Computed values

Compound; Case; Method; Remark; Change in ionisation energy from the bare film (from the bulk band edge, mean of both faces) [eV]
t-ZrO2 (112) slab in vacuum (P42/nmc, 8 cation layers); indices for (a, b, c) = (3.6, 3.6, 5.2) Å, 3 NH3(ads) per 37 Å² on each side; one-shot HSE06 on r²SCAN+rVV10 orbitals and geometries; "not checked against measurements; it may have no barrier to the lower form; some molecules are loosely bound and turn easily; sensitive to the arrangement of H; only metastable"; -0.75
a free-standing (001) film of 6 cation layers cut from monoclinic (P21/c) Hf0.5Zr0.5O2; Hf and Zr in alternate planes, with 1 NH3 taken up on each face per 27 Å² cell; one-shot HSE06 on r²SCAN+rVV10 orbitals and geometries; "not checked against measurements; sensitive to the arrangement of H"; -1.17
unsupported 6-cation-layer (010) slab cleaved from ferroelectric o-HfO2 (Pca21); polar along c, each face carrying 2 HCl per 26 Å² surface cell; one-shot HSE06 on r²SCAN+rVV10 orbitals and geometries; "not checked against measurements; sensitive to the arrangement of H"; 0.91